{"compound": "InAl", "space_group": "Pm-3m", "method": "GGA-PBEsol", "remark": "without LO-TO splitting", "highest-frequency Γ mode without LO–TO splitting [cm-1]": 163}
{"compound": "ZnCd2S2Se", "space_group": "I-4m2", "system": "+1% biaxial (001) strain at constant perpendicular cell length", "method": "Stillinger-Weber (force field)", "remark": "without LO-TO splitting", "highest-frequency Γ mode without LO–TO splitting [cm-1]": 422}